Simulation summary

Crystal & Symmetry & System & Functional & Remark & Result \\
\hline
Al1 C1 Ti3 & Pm$\bar{3}$m & - & DFT (LDA) & - & average volume per atom 13.8 Å³/atom \\
Br4 Cl2 K2 Ti1 & I4/mmm & - & r2SCAN+rVV10 & - & average volume per atom 28.5 Å³/atom \\
Ga5 In1 Se3 Te3 & Cm & +1% uniaxial strain parallel to [010] & r2SCAN+D3(BJ) & - & total energy per atom referenced to zero strain 0.616 meV atom⁻¹; σ$_{uniaxial}$ (tensile > 0) 0.677 GPa \\
ordered AgGaS$_{1.5}$Se$_{0.5}$ & C2 & - & DFT (PBEsol) & doubtful: two programs disagree under PBEsol; without LO-TO splitting & highest optical phonon frequency at Γ 346 cm^-1 \\
Al1 Mo1 Ni1 & Imma & - & DFT (r2SCAN) & - & average volume per atom 13.0 Å³/atom \\
Li1 P1 Sr1 & P6$_{3}$/mmc & - & HSE06+BSE & - & median energy of optical transitions 3.742 eV \\
PbGe4C & P3m1 & on the lattice of SnGe4C & SCAN & - & electronic density of states near the Fermi level (within about 0.2 eV) 0.198 states/eV per atom \\
2H-tungsten disulfide & P6$_{3}$/mmc & +0.75% uniaxial strain parallel to [11$\bar{2}$0] & rev-vdW-DF2 & - & total energy per atom referenced to zero strain 0.664 meV atom⁻¹; σ$_{uniaxial}$ (tensile > 0) 1.677 GPa \\
FeRh3Al2 & P4/mmm & +1.5% uniaxial strain along [100] & DFT (r2SCAN) & - & unit-cell edge length c 8.933 Å; ρ 8.687 g/cc; mean nearest-neighbor separation 2.580 Å; minimum first-shell distance around Fe 2.599 Å; first-shell Fe bond distance (max.) 2.599 Å; mean lateral strain ε$_{lat}$ -0.491 % \\
Ag1 Al1 Hg2 Te4 & I$\bar{4}$2m & - & DFT (PBEsol) & - & average volume per atom 32.2 Å³/atom \\
Se6 Ti2 V1 & R$\bar{3}$ & fixed SnTi$_{2}$Se$_{6}$ cell & rVV10 & - & net magnetization 0.15 μ_B/atom \\
Br2 I1 K1 & P6$_{3}$/mmc & - & hybrid DFT (HSE06) & - & formation enthalpy -1.07 eV atom⁻¹ \\